Computed values

We ran r2SCAN+rVV10 on MgPNS2 (P41) and found that its formation enthalpy is -0.87 eV/atom.